First-principles data

With PET-OMAD-S (machine-learned potential), we obtain for RhCuAl4 (space group I422) (+1.2% uniaxial strain along [001]) a volume of 14.9 Å³ per atom.
Calculations on InF3 (space group Fm-3m, no. 225) (fixed BiF3 cell) with MS2 yield a density of states within about 0.2 eV of the Fermi level of 0.029 states/eV per atom.
Calculations on FeLa2SrO6 (space group R-3, no. 148) with PBEsol yield a volume of 13.6 Å³ per atom.
Calculations on a sheet of VOBr (+2% uniaxial strain along a shortest lattice vector) with PBEsol yield a work function of 4.94 eV.
Calculations on CsCl-type RuSi (-3% strain along [110], no Poisson relaxation) with PBE yield a lowest optical phonon at the zone centre (negative if imaginary) of 210.5 cm⁻¹.
With r2SCAN, we obtain for TaNb4CrN6 (space group P3m1) (-0.8% uniaxial strain along [11-20]) a mean transverse strain of 0.164 %.
Calculations on Pt2Co3W5 (space group P4/mmm, no. 123) with PBE yield a volume of 14.1 Å³ per atom.
With PET-OMAD-S (machine-learned potential), we obtain for PdWSi (space group Cm, no. 8) (remark: without LO-TO splitting) a highest zone-center phonon frequency of 416 cm⁻¹.
Calculations on HfSnTe4 (space group I-4) (-1.2% biaxial strain in the (001) plane) with SCAN yield a calculated band gap of 0.42 eV.
Calculations on bcc Sr with PBE+D4 yield a calculated band gap of 0.00 eV. As measured, Sr (phase not stated) has a band gap of 0 eV (metallic, no gap).
With PBE+U, we obtain for Mn2PbNb2O9 (space group Cmc21) a net magnetic moment of 0.57 μB per atom.
With PBE, we obtain for SnSi3O8 (space group C2) (+2% biaxial strain in the (001) plane) a volume of 17.0 Å³ per atom.
Calculations on ordered AlAs0.125P0.125Sb0.75 (space group Amm2, no. 38) with r2SCAN yield a longest distance from P to its first shell of neighbours of 2.458 Å.
Calculations on zinc-blende Si0.5Ge0.5 ((110) plane strained biaxially by +1.6%) with MS2 yield an energy relative to the unstrained cell of 6.965 meV/atom and a mean in-plane stress, positive in tension of 3.138 GPa.
With SevenNet-0 (machine-learned potential), we obtain for NiPtCo (space group P3m1, no. 156) a shear modulus (Hill average) of 75.90 GPa, a Young's modulus (Hill average) of 206.5 GPa, an elastic constant C11 of 379.7 GPa, an elastic constant C12 of 200.2 GPa, an elastic constant C13 of 162.6 GPa and an elastic constant C33 of 402.7 GPa.
With PBE, we obtain for MnFeNi6 (space group P4/mmm) (+2.4% biaxial strain in the (001) plane, other dimensions held) a net magnetic moment of 1.26 μB per atom.
With SevenNet-0 (machine-learned potential), we obtain for WMo2N3 (space group C2/m) (-1.2% uniaxial strain along [001]) a volume of 10.2 Å³ per atom.
Calculations on a sheet of SnTaS4 (+1% in-plane biaxial strain) with PBEsol yield a work function of 5.56 eV.
Calculations on Bi2SnTe4 (space group I-4m2, no. 119) with AM05 yield a volume of 34.5 Å³ per atom.
With RPBE, we obtain for ordered AlP0.25As0.75 (space group Pm, no. 6) a calculated band gap of 1.73 eV.
Calculations on ordered In0.8Al0.2As (space group I-4, no. 82) with LDA yield a calculated band gap of 0.00 eV.
Calculations on SnPbO2 (space group Pma2, no. 28) ((001) plane strained biaxially by +2%) with LDA yield a hole mass (harmonic mean over directions) of 1.167 m_e, an energy relative to the unstrained cell of 5.110 meV/atom and a mean in-plane stress, positive in tension of 2.207 GPa.
With PBE, we obtain for TaSiGeC (space group R3m, no. 160) a density of 7.185 g/cm³, a mean distance to the nearest neighbour of 2.068 Å, a lattice constant a of 3.490 Å, a lattice constant c of 19.30 Å and a mean distance from the Ta site to its 3 nearest neighbours of 2.125 Å.
With LDA, we obtain for Ga3AlSb3As (space group Amm2) (-1.2% biaxial strain in the (001) plane) a volume of 26.4 Å³ per atom.
Calculations on MoAg (space group Cmmm) with PET-MAD-S 1.6 (machine-learned potential) yield a shear modulus (Hill average) of 44.01 GPa, a Young's modulus (Hill average) of 120.6 GPa, a Poisson's ratio (Hill average) of 0.370, a longitudinal speed of sound in a polycrystal of 4.565 km/s, a transverse speed of sound in a polycrystal of 2.074 km/s and an elastic Debye temperature of 273.2 K.
With PBE, we obtain for ordered Hf0.25Zr0.5Ti0.25O2 (space group Pm, no. 6) ((010) plane strained biaxially by -0.5%) a volume of 11.4 Å³ per atom.
With PBE, we obtain for TiCu2Au (space group F-43m, no. 216) a formation energy of -0.16 eV per atom.
With PBEsol, we obtain for Co6HfGe6 (space group P6/mmm, no. 191) ((0001) plane strained biaxially by -1.2%) a density of states within about 0.4 eV of the Fermi level of 0.687 states/eV per atom, an energy relative to the unstrained cell of 4.535 meV/atom and a mean in-plane stress, positive in tension of -4.784 GPa.
With PBE, we obtain for NbTi2ZrSi8 (space group Amm2, no. 38) a volume of 15.2 Å³ per atom.
Calculations on ordered Ge0.25Si0.75O2 (space group C2, no. 5) (uniaxial [100] strain of -2.4%) with LDA yield a hole mass (harmonic mean over directions) of 2.442 m_e.
With PBE+rVV10L, we obtain for NbHfO4 (space group P-4m2, no. 115) a volume of 11.0 Å³ per atom.
Calculations on ScLaMgO4 (space group I4mm, no. 107) (fixed MgLaLuO4 cell) with PBE yield a mean electron effective mass of 0.71 electron masses.